Computed values

At the rev-vdW-DF2 level, SiH3OC(CH3)(CHC(CH3)(O)) adsorbed on Pt(111) (remark: a lower, chelated state may have been missed) shows a longest silicon-hydrogen bond length in the adsorbate of 1.55 Å. According to rev-vdW-DF2, SiH$_{3}$SiH$_{2}$ adsorbed on the Rh(111) surface with 1.3 preadsorbed acetylacetonate ligands per nm² (1.57 nm² cell, acac: acetylacetonate) has a longest silicon-hydrogen bond length in the adsorbate of 1.50 Å and an internal Si-Si bond length of the adsorbate of 2.33 Å. According to rev-vdW-DF2, SiH3CH2CHCH2 adsorbed on Co/Si-terminated CoSi(100) (remark: some starts fell apart, so it may be short-lived) has a longest silicon-hydrogen bond length in the adsorbate of 1.84 Å. At the rev-vdW-DF2 level, SiH$_{2}$OC(CH$_{3}$)(CHC(CH$_{3}$)(O))(ad) on the (011) face of PtSi ending in a layer of Si (b axis shortest, c axis longest) (remark: some starts fell apart, so it may be short-lived) shows a longest silicon-hydrogen bond length in the adsorbate of 1.50 Å. At the rev-vdW-DF2 level, Si2H6 adsorbed on Ir(111) precovered with 3.1 acac per nm² (1.61 nm² cell, acac: acetylacetonate) (remark: it may split as it lands; the layer has a lower arrangement that the search missed; the search may have missed a lower arrangement of the layer) shows a longest silicon-hydrogen bond length in the adsorbate of 1.50 Å and an internal Si-Si bond length of the adsorbate of 2.35 Å. According to rev-vdW-DF2, SiH3Cl adsorbed on Si-terminated NiSi2(111) precovered with 3.3 (EtCp) per nm² (1.54 nm² cell) (remark: the layer has a lower arrangement that the search missed; the search may have missed a lower arrangement of the layer) has a longest silicon-hydrogen bond length in the adsorbate of 1.49 Å and an intra-adsorbate Si–Cl bond length of 2.08 Å. According to rev-vdW-DF2, SiH2N(C(CH3)(NCH3))(CH3) adsorbed on Si-terminated IrSi(011) (axes b < a < c) has a longest silicon-hydrogen bond length in the adsorbate of 1.74 Å. At the rev-vdW-DF2 level, SiH2N(C(CH3)(NCH3))(CH3) adsorbed on Co(0001) shows a longest silicon-hydrogen bond length in the adsorbate of 1.68 Å. At the rev-vdW-DF2 level, surface-bound SiH$_{3}$N(CH$_{3}$)$_{2}$ on silicon-terminated Mo$_{3}$Si(110) shows a longest silicon-hydrogen bond length in the adsorbate of 1.71 Å.